Simulation summary

Compound  Case  Functional  Remark  Result
gas-phase reaction Ru(acac)2(CO) + cyclo[NHSiH2NHSiH2] → RuH(cyclo[NSiH2NHSiH2])(acac)2(CO)  second reactant: a molecular model of a silazane ring of two Si; surface modeled: silicon nitride; acac: acetylacetonate  ωB97X-D3(BJ)  the product's new H bridges the metal and a ligand's carbon; a species has a lower, rearranged form; the path may end in a higher isomer of the product  H···N distance for the cleaved bond in the product 3.53 Å; MBO of the broken H–N bond in the product 0.04; Ru-H distance in the product (new bond) 1.66 Å; Mayer bond order of the new Ru-H bond in the product 0.51; Ru-N distance in the product (new bond) 1.95 Å; Mayer bond order of the new Ru-N bond in the product 0.71
reactant complex of the gas-phase protolysis Hf(N(CH3)2)4 + (CH3)3CNH2 → Hf((CH3)3CNH)(N(CH3)2)3 + HN(CH3)2  multiplicity = 1  ωB97X-D3(BJ)  -  H-N internuclear distance for the bond formed in going from reactants to products 2.69 Å; MBO(H–N) for the bond formed during the reaction 0.00
the transition state of the gas-phase protolysis Ni(Me-amd)2 + HI → Ni(Me-amd)I + HMe-amd  singlet path, step 2 of 2; HMe-amd: N,N'-dimethylacetamidine, Me-amd: N,N'-dimethylacetamidinate  ωB97X-D3(BJ)  spin-contaminated  H-N internuclear distance for the bond formed in going from reactants to products 1.03 Å; MBO(H–N) for the bond formed during the reaction 0.86
the transition state of the gas-phase silylation V(N(CH3)2)4 + SiH4 → V(N(CH3)2)3(SiH3) + HN(CH3)2  doublet path  ωB97X-D3(BJ)  -  H-N distance (forming bond) 1.20 Å; Mayer bond order (MBO) of the H–N bond being formed 0.47
the reactant complex of the gas-phase protolysis Nb((CH3)3CN)(N(CH3)2)3 + N2H4 → Nb((CH3)3CN)(N(CH3)2)2(NH2NH) + HN(CH3)2  singlet  ωB97X-D3(BJ)  -  H-N internuclear distance for the bond formed in going from reactants to products 2.13 Å; MBO(H–N) for the bond formed during the reaction 0.03